DFT results

When Ir2Cu2Al3 (space group I4mm) (on the lattice of Co2Cu2Al3) is calculated with r²SCAN+rVV10, the density of electronic states g(E) within roughly 0.2 eV on either side of the Fermi level is 0.195 states/eV per atom.